Computed values

- Nb2F5 [Im-3m, #229], neutral Nb_i center, 42-atom supercell: PBEsol (remark: doubtful: the average over energy may be far from the value at the Fermi level itself, and can even change the other way) density of electronic states g(E) within roughly 0.4 eV on either side of the Fermi level 0.134 states/eV per atom
- Rh4CoNi5 (1 0 0) [C2/m, #12], 12.8 Å slab: HSEsol (remark: doubtful: it includes the strain energy of another functional's geometry) surface energy γ 2.1 J m⁻²
- LaYRu4 [F-43m]: HSE12s density of electronic states g(E) within roughly 0.4 eV on either side of the Fermi level 0.601 states/eV per atom
- CuRhGe [P-62m, #189], Al_Ge center (next to 6 Cu and 3 Rh), substituted fraction x = 1/9: rMS-RPBEl (remark: doubtful: it includes the strain energy of another functional's geometry) substitutional energy -0.3 eV
- B4PAsSb2 (11-20) [R3m, #160], 8.7 Å slab: r2SCAN+SOC (remark: doubtful: it includes the strain energy of another functional's geometry) surface energy γ 1.2 J m⁻²
- VWMoRu [F-43m], neutral Mo vacancy, 32-atom cell, from the pure elements: mBEEF (remark: doubtful: it includes the strain energy of another functional's geometry) formation energy 2.5 eV
- In4GaP4As [Imm2]: r2SCAN harmonic average of the effective mass of holes over crystal directions 0.175 m_e
- NbSeTe [R3m, #160], nanosheet, number of layers: 2: LDA computed E_gap 0.0 eV